| crystal | case | theory | remark | mean defect scattering rate of 2 THz phonons [ns⁻¹] | mean defect scattering rate of 3 THz phonons [ns⁻¹] | mean defect scattering rate of 4 THz phonons [ns⁻¹] | mean defect scattering rate of 6 THz phonons [ns⁻¹] | mean defect scattering rate of 8 THz phonons [ns⁻¹] | mean defect scattering rate of 12 THz phonons [ns⁻¹] |
|---|---|---|---|---|---|---|---|---|---|
| zincblende silicon carbide | Sn on the Si site, charge state 0, 1×10²⁰ defects per cm³ | HSE06 (partly with r²SCAN force constants) + T-matrix and Boltzmann transport | the same calculation in r2SCAN missed its lab check; from a small supercell, whose images affect the defect strongly | 1.0 | 11 | 140 | 170 | 72 | 62 |